Crystal & System & Method & Remark & Thermodynamically stable charge state with E_F at the valence band maximum of amorphous InGa3Zn2O8 [e] & Most stable charge state when E_F lies at the CBM of a-InGa3Zn2O8 [e] \\
\hline
O-deficient site (V_O) with added S close to the a-Al2O3/a-InGa3Zn2O8 interface & at a depth of 0.7 Å in amorphous Al2O3 from interface 1 & DFT (r2SCAN) & one site in one model; shallow levels aren't counted; includes a wider rearrangement of the stack; its depth differs with its charge & 3 & 2 \\